We ran DFT-r2SCAN on KTbP4O12 (P21) and found that its mean atoms-in-molecules (AIM) charge on K is 0.89 e, its mean atoms-in-molecules (AIM) charge on Tb is 2.39 e, its mean atoms-in-molecules (AIM) charge on P is 3.88 e and its mean atoms-in-molecules (AIM) charge on O is -1.57 e. When Zr4SnC2Bi (#187) is calculated with DFT-r2SCAN, the electron occupation of the 2p subshell per carbon atom is 3.3, the centre of gravity of the occupied C 2p states with respect to the Fermi energy is -3.53 eV, the electron occupation of the 6s subshell per bismuth atom is 1.7, the centre of gravity of the occupied Bi 6s states with respect to the Fermi energy is -11.73 eV, the electron occupation of the 6p subshell per bismuth atom is 3.4 and the centre of gravity of the occupied Bi 6p states with respect to the Fermi energy is -3.61 eV. We ran r2SCAN+rVV10 on CrSbS4 (C2/m) and found that its largest on-site spin moment (sphere-integrated) is 2.67 μ_B. We ran r2SCAN+U on KAgNi2F6 (P4/mmm) and found that its hole effective mass in the ab plane is 3.4 m_e. We ran DFT-HSE06 on the strontium calcium sulfide SrCa3S4 (#123) and found that its calculated E_gap is 3.42 eV. We ran DFT-r2SCAN on the magnesium phosphide MgP2 (#14) and found that its formation enthalpy is -0.48 eV per atom. When La5Pb3As (P63/mcm) is calculated with DFT-r2SCAN, the Re(ε) at 633 nm is 8.9 and the imaginary dielectric function ε_2(633 nm) is 17. We ran r2SCAN+rVV10 shifted to the HSE06 gap on K2TiSb2S6 (#12) and found that its a-axis refractive index at 589 nm is 1.46, its real part of the refractive index for E ∥ b at 589 nm is 1.46 and its RI (λ = 589 nm, ⊥ ab plane) is 2.64. When the Cu-Au-Al compound CuAu3Al (#63) is calculated with DFT-r2SCAN, the NN Au–Al separation is 2.66 angstrom and the NN Cu–Au separation is 2.67 angstrom. We ran DFT-r2SCAN on the La-Ga-Al compound La2Ga3Al3 (#187) and found that its Re(ε) at 633 nm is -9.7 and its imaginary dielectric function ε_2(633 nm) is 31. We ran DFT-r2SCAN on the Ca-Mg-Pt compound Ca8MgPt2 (#12) and found that its formation enthalpy is -0.45 eV per atom. When BaAg2SiSeS3 (#1) is calculated with DFT-r2SCAN, the shear modulus G is 17.9 GPa, the Young's modulus E is 47.1 GPa, the Poisson's ratio σ is 0.31, the ρ is 4.81 g/cm3, the B is 38.6 GPa and the universal anisotropy index (5G_V/G_R + K_V/K_R − 6) is 0.76. We ran DFT-r2SCAN on the Ta-Rh-Zn compound Ta4Rh5Zn (#123) and found that its Re(ε) at 633 nm is 2.7 and its imaginary dielectric function ε_2(633 nm) is 27. We ran r2SCAN+rVV10 on Y6ZnTe3S2 (#12) and found that its elastic modulus c46 is 21.8 GPa. When LiTaO2F2 (P21/c) is calculated with r2SCAN shifted to the HSE06 gap, the n (λ = 589 nm, E at 3° to a) is 1.79, the real part of the refractive index for E ∥ b at 589 nm is 1.83 and the refractive index n for 589 nm light polarised almost normal to the a–b plane is 1.95. When the strontium copper silicide Sr3Cu9Si2 (#71) is calculated with DFT-r2SCAN, the unscreened free-carrier plasma energy ħω_p is 4.30 eV, the smallest principal Drude plasma energy ħω_p is 2.46 eV, the lowest plasmon energy is 11.86 eV, the plasmonic quality factor −ε_1/ε_2 at 633 nm is 0.47, the solar absorptance of an opaque sample is 40 % and the fraction of daylight transmitted by a 10-nm-thick film is 37 %.